Calculated properties

- monoclinic In4Sn2Bi5 (space group C2/m, No. 12): r²SCAN+rVV10 formation energy per atom 0.1 eV per atom
- VSi (space group P213): r2SCAN free-carrier plasma energy without interband screening 3.62 eV, first (lowest) plasmon energy 20.63 eV, solar absorptance at zero transmittance 45 %, fraction of daylight transmitted by a 10-nm-thick film 24 %, ⟨ε2^inter⟩ (800–2500 nm) 34
- hexagonal ErZnGa (space group P63mc, No. 186): r2SCAN Er 5d projected DOS at the Fermi level (states/eV per Er atom) 0.22, Zn 3d projected DOS at the Fermi level (states/eV per Zn atom) 0.007, Ga 4s projected DOS at the Fermi level (states/eV per Ga atom) 0.002, Ga 4p projected DOS at the Fermi level (states/eV per Ga atom) 0.092
- tetragonal PuPt2In7 (space group I4/mmm, No. 139): r2SCAN In 5s PDOS per atom integrated over occupied states 1.1, EF-referenced center of mass of the occupied In 5s partial DOS -5.45 eV, In 5p PDOS per atom integrated over occupied states 1.8, EF-referenced center of mass of the occupied In 5p partial DOS -3.18 eV
- monoclinic NaGaP (space group C2/m, No. 12): r2SCAN Ga quadrupolar coupling magnitude 24.1 MHz, frequency of the uppermost Ga NQR line 13.2 MHz, principal component of the electric field gradient at the phosphorus site 1.87 ×10²¹ V/m², P-site field-gradient asymmetry parameter 0.89
- trigonal CsMgCrF6 (space group P312, No. 149): r²SCAN+U average QTAIM atomic volume of Cs 36.7 Å³, average QTAIM atomic volume of Mg 4.5 Å³, average QTAIM atomic volume of Cr 7.6 Å³, average QTAIM atomic volume of F 15.9 Å³
- hexagonal EuCu2Ga3 (space group P6/mmm, No. 191): r2SCAN Cu quadrupolar coupling magnitude 3.03 MHz, frequency of the uppermost Cu NQR line 1.52 MHz, principal component of the electric field gradient at the gallium site -4.51 ×10²¹ V/m², Ga-site field-gradient asymmetry parameter 0.46, Ga quadrupolar coupling magnitude 18.7 MHz, frequency of the uppermost Ga NQR line 9.65 MHz
- monoclinic Mg3Ag4Ga2 (space group C2/m, No. 12): r2SCAN principal component of the electric field gradient at the gallium site 8.70 ×10²¹ V/m², Ga-site field-gradient asymmetry parameter 0.03, Ga quadrupolar coupling magnitude 36.0 MHz, frequency of the uppermost Ga NQR line 18.0 MHz